Calculated properties

According to mBEEF, Co4 Ni1 Pd1 in No. 8 has a density of states within about 0.2 eV of the Fermi level of 0.741 states/eV per atom, a spin polarisation near the Fermi level of -63.97 % and a largest spin moment on one atom of 1.938 μB.

At the GGA-PBEsol level, Mo8 Nb1 Ta1 in No. 83 (-1% biaxial strain in the (100) plane) shows a density of states within about 0.2 eV of the Fermi level of 0.508 states/eV per atom, an energy relative to the unstrained cell of 4.418 meV/atom and a mean in-plane stress, positive in tension of -4.532 GPa.

At the BLYP level, C15 ZrNi2 shows a density of states within about 0.2 eV of the Fermi level of 1.112 states/eV per atom.

At the GGA-PBEsol level, Co3Pd5 in P4/mmm shows a density of states within about 0.2 eV of the Fermi level of 1.049 states/eV per atom, a spin polarisation near the Fermi level of -69.79 % and a largest spin moment on one atom of 1.968 μB.

According to GGA-PBEsol, Co3 Nb1 in No. 139 (at 3 GPa) has a density of states within about 0.2 eV of the Fermi level of 1.124 states/eV per atom, a mean Fermi velocity of 2.412 10⁵ m/s, a spin polarisation near the Fermi level of -22.27 %, a largest spin moment on one atom of 0.834 μB, a magnetocrystalline anisotropy (positive for an easy axis) of 0.036 meV/atom and a magnetocrystalline anisotropy per volume (positive for an easy axis) of 0.498 MJ/m³.

At the GGA-PBEsol level, Co1 Pd2 Pt4 in No. 160 shows a density of states within about 0.2 eV of the Fermi level of 1.433 states/eV per atom, a spin polarisation near the Fermi level of -12.57 % and a largest spin moment on one atom of 1.970 μB.

According to r²SCAN, C1 Mo1 N1 Ti1 in No. 160 has a density of states within about 0.2 eV of the Fermi level of 0.368 states/eV per atom and a mean Fermi velocity of 5.448 10⁵ m/s.

At the GGA-PBEsol level, Ba1 Ca2 Sn1 in No. 63 (+0.8% biaxial strain in the (001) plane) shows a density of states within about 0.2 eV of the Fermi level of 0.553 states/eV per atom, an energy relative to the unstrained cell of 0.397 meV/atom and a mean in-plane stress, positive in tension of 0.262 GPa.

At the r²SCAN level, BaWSe3 in Pm-3m shows a density of states within about 0.2 eV of the Fermi level of 0.525 states/eV per atom, a shear modulus (Hill average) of 28.17 GPa, a Young's modulus (Hill average) of 75.96 GPa, an elastic constant C11 of 112.7 GPa, an elastic constant C12 of 68.95 GPa and an elastic constant C44 of 33.37 GPa.

According to vdW-DF-C09, Ca1 Cu1 Ga2 Pd1 in No. 119 (at 7.5 GPa) has a density of states within about 0.2 eV of the Fermi level of 0.494 states/eV per atom.

At the mBEEF level, Sc3Pt2Ag in P4/mmm shows a density of states within about 0.2 eV of the Fermi level of 0.577 states/eV per atom.

At the HSE12s level, Ta1 Ti5 in No. 189 (-2.4% uniaxial strain along [0001]) shows a density of states within about 0.2 eV of the Fermi level of 0.937 states/eV per atom, an energy relative to the unstrained cell of 7.039 meV/atom and a uniaxial stress, positive in tension of -5.353 GPa.

At the r²SCAN level, TaCu in P21/m shows a density of states within about 0.2 eV of the Fermi level of 0.639 states/eV per atom, a mean Fermi velocity of 3.911 10⁵ m/s, a shear modulus (Hill average) of 53.97 GPa, a Young's modulus (Hill average) of 147.7 GPa, a Poisson's ratio (Hill average) of 0.368 and a longitudinal speed of sound in a polycrystal of 4.341 km/s.

According to vdW-DF3-opt2, Ir2 Ru1 Zr1 in No. 123 has a density of states within about 0.2 eV of the Fermi level of 1.057 states/eV per atom and a mean Fermi velocity of 4.285 10⁵ m/s.

According to optB86b-vdW, Ca1 Mn1 P2 W1 in No. 119 has a density of states within about 0.2 eV of the Fermi level of 0.652 states/eV per atom, a spin polarisation near the Fermi level of -0.14 % and a largest spin moment on one atom of 2.245 μB.

At the vdW-DF2 level, Cu3 Ti1 in No. 225 shows a density of states within about 0.2 eV of the Fermi level of 0.836 states/eV per atom and a mean Fermi velocity of 3.130 10⁵ m/s.